Simulation summary

gallium nitride GaN [P6₃mc], hexagonal wurtzite, (0001)[1-100] shear superimposed on a constant hydrostatic tensile preload of 2 GPa, other stresses relaxed, stress and strain zeroed after preloading by r2SCAN -> relative volume change at 21% shear strain -0.9 %, relative volume change at 24.5% shear strain -1.3 %, relative volume change at 28% shear strain -1.8 %, relative volume change at 31.5% shear strain -2.3 %, relative volume change at 33.4% shear strain -2.6 %, relative volume change at 35% shear strain -2.8 %
amorphous InGaZnO_x (In/Ga/Zn molar ratio 2/1/2), O atom (bonded to 2 Ga and 2 Zn; 2.64 Å from the defect) at an O vacancy holding one H (charge +1; as H on metal; the missing O was bonded to 1 In and 2 Ga; nearest metals Ga at 2.1 Å, Ga at 2.4 Å, In at 2.7 Å, Zn at 3.2 Å and Zn at 3.2 Å) by HSE06 on r2SCAN geometries (remark: such values missed their lab check; a learned potential made the glass) -> nuclear quadrupole coupling constant C_Q of ¹⁷O 2.87 MHz
WSi2 [I4/mmm], Ta migration by the vacancy mechanism, on W's site, paired with a vacancy of W by optB86b-vdW on r2SCAN geometries (remark: not checked against measurements; a structure wasn't relaxed in its final electronic state; an upper bound; activation energies built on it missed their lab check) -> activation energy for migration within the (001) plane 6.69 eV, upper bound on the 3D migration barrier 9.40 eV, E_saddle,max (solute hops) − E_min (solute–vacancy pair) 6.24 eV
reaction Ni(CH2CHCH2)(Cp)* + H* → Ni(CH2CHCH2)* + CpH* on Ni/Si-terminated NiSi(010) (axes b < a < c) by RPBE//rev-vdW-DF2 (remark: the path may rise further; only an estimate, as no saddle converged) -> transition-state energy relative to the separately adsorbed reactants 0.71 eV
clean (110) facet of Cu, reaction Hf(NMe2)4 → C8H23HfN4* + H* (by C-H scission; Hf(NMe2)4 = tetrakis(dimethylamido)hafnium) at a full inhibitor layer of butanethiol (bound by BuSH → C4H9S* + ½ H2; 5.6 per nm²), 1.08 nm² of surface per supercell by r2SCAN+rVV10 (remark: not checked against measurements; a surface atom is drawn up, over an unknown barrier; from a constrained structure, not a true saddle; the inhibitors move aside, over an unknown barrier) -> ΔETS (vs. separated reactants) 2.86 eV, activation barrier from the adsorbed state 3.40 eV
hydrogenated a-SiC containing 42 atom % H (Si₄₀C₄₄H₆₀ supercell), one Kr atom, most stable site in a single supercell, center 1.64 Å from the nearest unperturbed host atom, shortest guest–host distance d(Kr–H) = 2.37 Å by r2SCAN+rVV10 (remark: not checked against measurements; the glass is a bond-switching model) -> ΔE_sol (free gas → dissolved state, negative if exothermic) 0.65 eV, ZPE correction to the solution energy 0.02 eV
cobalt silicide CoSi₂ [Fm-3m], point defect Cᵢ, after kicking one cobalt atom out of its site by r2SCAN (remark: not checked against measurements) -> defect formation energy relative to the lowest-energy C site at the Co-rich limit where a native defect becomes spontaneous 0.40 eV, defect formation energy relative to the lowest-energy C site at the Si-rich limit where a native defect becomes spontaneous 1.34 eV, formation energy relative to the most stable C site, at the midpoint of the chemical potential range 0.87 eV
single H₂ molecule in an interstitial position in amorphous InGaZnO₄ cooled from the melt at 270 K/ps, averaged over void-adjacent sites by HSE06 + transition-state theory with r2SCAN prefactors (remark: a learned potential made the glass; not checked against measurements) -> common logarithm of the H₂ → M–H + hydroxyl hop rate per second over the lowest barrier, q = 0, 100 °C 6.4, common logarithm of the H₂ → M–H + hydroxyl hop rate per second over the lowest barrier, q = 0, 250 °C 7.9, common logarithm of the H₂ → M–H + hydroxyl hop rate per second over the lowest barrier, q = 0, 400 °C 8.7